DFT results

an isolated pair of neutral Cd and Bi atoms, lowest electronic state found
functional: scalar-relativistic r²SCAN
E_HOMO at R = 2.6 Å: -4.28 eV
E_HOMO at R = 2.8 Å: -4.43 eV

an isolated pair of neutral Be and Ti atoms, lowest electronic state found
functional: scalar-relativistic r²SCAN
E_HOMO at R = 0.7 Å: -5.41 eV
E_HOMO at R = 0.8 Å: -5.13 eV
E_HOMO at R = 0.9 Å: -4.91 eV
E_HOMO at R = 1 Å: -4.78 eV
E_HOMO at R = 1.1 Å: -4.73 eV
E_HOMO at R = 1.2 Å: -4.75 eV

an isolated pair of neutral Nb and Mo atoms, lowest electronic state found
functional: scalar-relativistic r²SCAN
E_HOMO at R = 0.3 Å: -2.84 eV
E_HOMO at R = 0.35 Å: -3.07 eV
E_HOMO at R = 0.4 Å: -2.19 eV
E_HOMO at R = 0.45 Å: -2.56 eV
E_HOMO at R = 0.5 Å: -2.87 eV
E_HOMO at R = 0.6 Å: -2.43 eV

single gas-phase pair of neutral Sn and Te atoms, lowest of the calculated electronic states
functional: scalar-relativistic r²SCAN
E_HOMO at R = 2.4 Å: -6.25 eV

single gas-phase pair of neutral Rh and Ta atoms, lowest of the calculated electronic states
functional: scalar-relativistic r²SCAN
E_HOMO at R = 0.35 Å: -1.91 eV
E_HOMO at R = 0.4 Å: -3.45 eV
E_HOMO at R = 0.45 Å: -3.64 eV
E_HOMO at R = 0.5 Å: -3.62 eV
E_HOMO at R = 0.6 Å: -2.73 eV
E_HOMO at R = 0.7 Å: -4.20 eV

single gas-phase pair of neutral Cu and Br atoms, lowest of the calculated electronic states
functional: scalar-relativistic r²SCAN
E_HOMO at R = 0.6 Å: -2.61 eV
E_HOMO at R = 0.7 Å: -2.45 eV
E_HOMO at R = 0.8 Å: -5.16 eV
E_HOMO at R = 0.9 Å: -6.17 eV
E_HOMO at R = 1 Å: -6.72 eV
E_HOMO at R = 1.1 Å: -7.13 eV

single gas-phase pair of neutral Nb and Tl atoms, lowest of the calculated electronic states
functional: scalar-relativistic r²SCAN
E_HOMO at R = 1.4 Å: -4.23 eV
E_HOMO at R = 1.5 Å: -4.05 eV
E_HOMO at R = 1.6 Å: -3.91 eV
E_HOMO at R = 1.8 Å: -3.70 eV
E_HOMO at R = 2 Å: -3.98 eV
E_HOMO at R = 2.2 Å: -3.82 eV

single gas-phase pair of neutral Na and Y atoms, lowest of the calculated electronic states
functional: scalar-relativistic r²SCAN
E_HOMO at R = 3 Å: -2.83 eV

single gas-phase pair of neutral P and Cr atoms, lowest of the calculated electronic states
functional: scalar-relativistic r²SCAN
E_HOMO at R = 1.1 Å: -3.44 eV
E_HOMO at R = 1.2 Å: -3.86 eV
E_HOMO at R = 1.3 Å: -3.57 eV
E_HOMO at R = 1.4 Å: -4.28 eV
E_HOMO at R = 1.5 Å: -4.69 eV
E_HOMO at R = 1.6 Å: -4.86 eV

single gas-phase pair of neutral Al and Sc atoms, lowest of the calculated electronic states
functional: scalar-relativistic r²SCAN
E_HOMO at R = 0.45 Å: -6.16 eV
E_HOMO at R = 0.5 Å: -5.93 eV
E_HOMO at R = 0.6 Å: -4.84 eV
E_HOMO at R = 0.7 Å: -3.71 eV
E_HOMO at R = 0.8 Å: -2.82 eV
E_HOMO at R = 0.9 Å: -3.36 eV

single gas-phase pair of neutral K and Ge atoms, lowest of the calculated electronic states
functional: scalar-relativistic r²SCAN
E_HOMO at R = 1.1 Å: -2.94 eV
E_HOMO at R = 1.2 Å: -2.94 eV
E_HOMO at R = 1.3 Å: -2.94 eV
E_HOMO at R = 1.4 Å: -2.93 eV
E_HOMO at R = 1.5 Å: -2.91 eV
E_HOMO at R = 1.6 Å: -2.88 eV

single gas-phase pair of neutral Xe and Ta atoms, lowest of the calculated electronic states
functional: scalar-relativistic r²SCAN
E_HOMO at R = 2.6 Å: -2.96 eV
E_HOMO at R = 2.8 Å: -2.95 eV
E_HOMO at R = 3 Å: -4.08 eV
E_HOMO at R = 3.25 Å: -4.25 eV
E_HOMO at R = 3.5 Å: -4.39 eV

single gas-phase pair of neutral Te and Bi atoms, lowest of the calculated electronic states
functional: scalar-relativistic r²SCAN
E_HOMO at R = 0.4 Å: -4.65 eV
E_HOMO at R = 0.45 Å: -4.82 eV
E_HOMO at R = 0.5 Å: -4.50 eV
E_HOMO at R = 0.6 Å: -4.65 eV
E_HOMO at R = 0.7 Å: -1.81 eV
E_HOMO at R = 0.8 Å: -2.71 eV

an isolated pair of neutral F and Y atoms, lowest electronic state found
functional: scalar-relativistic r²SCAN
E_HOMO at R = 0.15 Å: -4.81 eV
E_HOMO at R = 0.2 Å: -4.58 eV
E_HOMO at R = 0.25 Å: -3.94 eV
E_HOMO at R = 0.3 Å: -4.94 eV
E_HOMO at R = 0.35 Å: -5.13 eV
E_HOMO at R = 0.4 Å: -5.06 eV

single gas-phase pair of neutral Al and Tc atoms, lowest of the calculated electronic states
functional: scalar-relativistic r²SCAN
E_HOMO at R = 1.8 Å: -4.23 eV
E_HOMO at R = 2 Å: -4.45 eV
E_HOMO at R = 2.2 Å: -4.41 eV

single gas-phase pair of neutral Pd and Hf atoms, lowest of the calculated electronic states
functional: scalar-relativistic r²SCAN
E_HOMO at R = 1.4 Å: -3.30 eV
E_HOMO at R = 1.5 Å: -3.32 eV
E_HOMO at R = 1.6 Å: -3.36 eV
E_HOMO at R = 1.8 Å: -3.50 eV
E_HOMO at R = 2 Å: -3.66 eV
E_HOMO at R = 2.2 Å: -3.75 eV

an isolated pair of neutral Ni and Zn atoms, lowest electronic state found
functional: scalar-relativistic r²SCAN
E_HOMO at R = 0.6 Å: -6.74 eV
E_HOMO at R = 0.7 Å: -6.21 eV
E_HOMO at R = 0.8 Å: -5.47 eV
E_HOMO at R = 0.9 Å: -5.07 eV
E_HOMO at R = 1 Å: -4.76 eV
E_HOMO at R = 1.1 Å: -4.03 eV

an isolated pair of neutral He and Y atoms, lowest electronic state found
functional: scalar-relativistic r²SCAN
E_HOMO at R = 1.3 Å: -3.53 eV
E_HOMO at R = 1.4 Å: -3.44 eV
E_HOMO at R = 1.5 Å: -3.37 eV
E_HOMO at R = 1.6 Å: -3.31 eV
E_HOMO at R = 1.8 Å: -3.24 eV
E_HOMO at R = 2 Å: -3.20 eV

single gas-phase pair of neutral Sb and Ta atoms, lowest of the calculated electronic states
functional: scalar-relativistic r²SCAN
E_HOMO at R = 0.9 Å: -5.33 eV
E_HOMO at R = 1 Å: -4.74 eV
E_HOMO at R = 1.1 Å: -4.94 eV
E_HOMO at R = 1.2 Å: -4.47 eV
E_HOMO at R = 1.3 Å: -4.37 eV
E_HOMO at R = 1.4 Å: -4.35 eV

single gas-phase pair of neutral Cr and Ge atoms, lowest of the calculated electronic states
functional: scalar-relativistic r²SCAN
E_HOMO at R = 0.6 Å: -4.80 eV
E_HOMO at R = 0.7 Å: -4.71 eV
E_HOMO at R = 0.8 Å: -4.65 eV
E_HOMO at R = 0.9 Å: -4.27 eV
E_HOMO at R = 1 Å: -2.99 eV
E_HOMO at R = 1.1 Å: -3.95 eV

an isolated pair of neutral S and Sb atoms, lowest electronic state found
functional: scalar-relativistic r²SCAN
E_HOMO at R = 0.25 Å: -2.50 eV
E_HOMO at R = 0.3 Å: -2.39 eV
E_HOMO at R = 0.35 Å: -1.75 eV
E_HOMO at R = 0.4 Å: -1.04 eV
E_HOMO at R = 0.45 Å: -2.07 eV
E_HOMO at R = 0.5 Å: -1.70 eV

single gas-phase pair of neutral Sc and Cs atoms, lowest of the calculated electronic states
functional: scalar-relativistic r²SCAN
E_HOMO at R = 2 Å: -2.80 eV
E_HOMO at R = 2.2 Å: -2.96 eV
E_HOMO at R = 2.4 Å: -2.91 eV
E_HOMO at R = 2.6 Å: -2.88 eV
E_HOMO at R = 2.8 Å: -2.84 eV
E_HOMO at R = 3 Å: -2.63 eV

single gas-phase pair of neutral Al and Te atoms, lowest of the calculated electronic states
functional: scalar-relativistic r²SCAN
E_HOMO at R = 1.8 Å: -5.49 eV
E_HOMO at R = 2 Å: -5.87 eV
E_HOMO at R = 2.2 Å: -6.02 eV

single gas-phase pair of neutral Ru and Tl atoms, lowest of the calculated electronic states
functional: scalar-relativistic r²SCAN
E_HOMO at R = 0.9 Å: -5.56 eV
E_HOMO at R = 1 Å: -5.75 eV
E_HOMO at R = 1.1 Å: -5.51 eV
E_HOMO at R = 1.2 Å: -5.01 eV
E_HOMO at R = 1.3 Å: -4.65 eV
E_HOMO at R = 1.4 Å: -4.41 eV